{"compound": "tetragonal AgNiCa₂C", "space_group": "P4/mmm", "system": "substitutional N impurity at the C site (N_C), substitution level 1/6", "method": "DFT-r2SCAN", "electronic DOS in a window of about ±0.4 eV centered on the Fermi energy [states/eV per atom]": 0.380}
{"compound": "tetragonal SnAg(110) surface", "space_group": "I4/m", "system": "15.0 Å thick layer", "method": "DFT (LDA)", "remark": "doubtful: it includes the strain energy of another functional's geometry", "surface energy σ [J/m^2]": 0.62}
{"compound": "cubic PdSe₂", "space_group": "Pa3̄", "system": "substitutional W impurity at the Pd site (W_Pd), substitution level 1/8", "method": "DFT-HSE06", "electronic DOS in a window of about ±0.4 eV centered on the Fermi energy [states/eV per atom]": 0.438}
{"compound": "monoclinic Al₅Co₄Si", "space_group": "C2/m", "method": "DFT-r2SCAN", "lattice constant a [angstrom]": 12.01, "b [angstrom]": 3.962, "unit-cell parameter c [angstrom]": 5.465, "ρ_calc [g/cm3]": 5.095, "mean nearest-neighbour distance [angstrom]": 2.366, "β angle of the conventional unit cell [deg]": 91.26}
{"compound": "monoclinic InScGaN₃", "space_group": "Cc", "method": "B1WC", "computed bandgap [eV]": 2.91}
{"compound": "cubic WCs₂Br₆(111) surface", "space_group": "Fm3̄m", "system": "12.2 Å thick layer", "method": "DFT-PBEsol", "electronic DOS in a window of about ±0.2 eV centered on the Fermi energy [states/eV per atom]": 1.301}
{"compound": "rhombohedral AlIn₆P₅Sb₂", "space_group": "R3m", "system": "neutral missing In atom (V_In) (site 1 of 6), simulation box of 42 atoms", "method": "DFT-r2SCAN", "mean radial shift ⟨Δr⟩ of the defect's first neighbours (negative if inward) [angstrom]": -0.683, "largest displacement magnitude among host-lattice atoms [angstrom]": 2.438}
{"compound": "tetragonal AuFrCl₃", "space_group": "I4/mmm", "system": "substitutional S impurity at the Cl site (S_Cl) (site 1 of 2), substitution level 1/24", "method": "DFT-PBEsol", "net μ_spin per cell [μ_B]": 1, "largest atomic spin magnetic moment [μ_B]": 0.490}
{"compound": "orthorhombic Al₃Cu₂Ba", "space_group": "Cmcm", "method": "DFT-r2SCAN", "lattice constant a [angstrom]": 10.89, "b [angstrom]": 8.105, "unit-cell parameter c [angstrom]": 5.186}
{"compound": "cubic RuMnCrSb", "space_group": "F4̄3m", "method": "DFT-PBEsol", "remark": "doubtful; without LO-TO splitting", "ω_max(Γ) [cm⁻¹]": 245}
{"compound": "trigonal PtBaTeO₆(112̄0) surface", "space_group": "P312", "system": "7.9 Å thick layer", "method": "HISS", "remark": "doubtful: the cells may differ in a second way, such as a distortion that only some of them made, so their differences needn't come from the stated change", "computed min. direct gap [eV]": 2.931}
{"compound": "rhombohedral Ti₂CAs(112̄0) surface", "space_group": "R3̄m", "system": "9.5 Å thick layer", "method": "DFT (LDA)", "work function [eV]": 4.36}
{"compound": "orthorhombic Ni₂LaSbC", "space_group": "Cmcm", "method": "DFT-PBEsol", "formation energy [eV atom⁻¹]": -0.35}
{"compound": "tetragonal RhNb", "space_group": "P4/mmm", "system": "substitutional W impurity at the Nb site (W_Nb), with 6.25% tungsten", "method": "DFT-HSE06", "electronic DOS in a window of about ±0.4 eV centered on the Fermi energy [states/eV per atom]": 0.623}
{"compound": "tetragonal AlAg₃Au₄", "space_group": "P4/mmm", "system": "neutral Al on the Au site (Al_Au) (12-fold site), simulation box of 32 atoms", "method": "DFT-r2SCAN", "electronic DOS in a window of about ±0.4 eV centered on the Fermi energy [states/eV per atom]": 0.258}
{"compound": "monoclinic Ga₃CuTi₃", "space_group": "C2/m", "method": "DFT-HSE06", "computed bandgap [eV]": 0.00}